Computed values

Pd2PtAl3 (P4/mmm) was studied in r²SCAN, where its enthalpy of formation equals -0.93 eV atom⁻¹.

Within r2SCAN+rVV10, Fr2NaAcI6 (Fm-3m) is found to have an enthalpy of formation of -1.70 eV atom⁻¹.

Within r2SCAN+rVV10, rhombohedral KHI (R3m) is found to have an enthalpy of formation of -1.12 eV atom⁻¹.

monoclinic Bi8K2Se13 (C2/m) was studied in r2SCAN+rVV10, where its enthalpy of formation equals -0.61 eV atom⁻¹.

Within r2SCAN+rVV10, hexagonal SnRbAs (P63mc) is found to have an enthalpy of formation of -0.49 eV atom⁻¹.

C15b Ni4MgCa was studied in r²SCAN, where its enthalpy of formation equals -0.14 eV atom⁻¹.

Within r²SCAN, cubic CrSbTe (P213) is found to have an enthalpy of formation of -0.26 eV atom⁻¹.

Within r2SCAN+rVV10, triclinic CrLa6Ge2Se14 (P1) is found to have an enthalpy of formation of -1.72 eV atom⁻¹.